Computed values

PW91 run on trigonal SnSi2C3 [P3m1, #156] finished: D(E) averaged from about 0.2 eV below to about 0.2 eV above EF = 0.153 states/eV per atom
DFT-PBE run on orthorhombic LiAgCl2 [Pmn2_1, #31] finished: formation energy per atom = -1.17 eV atom⁻¹
r2SCANh run on orthorhombic GeSi2 [Imm2, #44], 0.5 GPa finished: computed band-gap energy = 1.18 eV
DFT-r2SCAN run on rhombohedral AgNbS3 [R3c, #161] finished: formation energy per atom = -0.68 eV atom⁻¹
DFT-PBE run on rhombohedral Pb2HfZrO6 [R3m, #160], biaxially strained by +1.2% in the (11-20) plane finished: volume = 15.1 Å³ per atom
SevenNet-0 (machine-learned potential) run on Pb2ZrSnO6 [Pmm2], +1.5% uniaxial strain along [100] finished: volume = 14.8 Å³ per atom
DFT (LDA) run on zinc-blende AlP [F-43m, #216], uniaxial [110] strain of +2.4% finished: harmonic average of the effective mass of holes over crystal directions = 0.343 mₑ, strain energy = 4.335 meV atom⁻¹, σ_uniaxial (tensile > 0) = 2.896 GPa
DFT-r2SCAN run on P2Se3, sheet finished: computed band-gap energy = 2.06 eV